First-principles data

SevenNet-l3i5 (machine-learned potential) run on barium yttrium aluminum oxide (BaYAlO4) in I4mm finished: modulus of rigidity (Hill average) = 66.57 GPa, E_Hill = 166.7 GPa, stiffness matrix element C11 = 191.8 GPa, stiffness matrix element C12 = 102.2 GPa, stiffness matrix element C13 = 67.56 GPa, stiffness matrix element C33 = 162.3 GPa